Computed values

Formula	Functional	Remark	Hopping barrier along the step's foot [eV]	Barrier for descending the step by a hop, from its upper edge [eV]	Barrier for descending the step by exchange, from its upper edge [eV]
lone Ta adatom at a square-microfaceted A step on Pt(111)	r²SCAN+rVV10	this method missed its lab check on barriers; the adatom is metastable, as it's lower once it enters or rearranges the surface; the program warned about an electronic state; the slab's magnetism may be an artefact	1.014	1.367	0.005
Zr monomer at a close-packed step on Al(100)	RPBE	the same calculation in r2SCAN+rVV10 missed its lab check on barriers; the adatom is metastable, as it's lower once it enters or rearranges the surface; it may sink or react before it hops	0.192	1.597	0.082
a single Zr adatom at an A step (with a square microfacet) of Hf(0001)	r²SCAN+rVV10	this method missed its lab check on barriers; the slab's magnetism may be an artefact	0.581	1.631	0.682